Computed values

With PBEsol+D3(BJ), we obtain for ZnCdOS (Cc) (remark: doubtful: it includes the strain energy of another functional's geometry) a Cd2OS–Zn2OS mixing energy (I-42d endmembers as reference) of -4.326 meV/atom.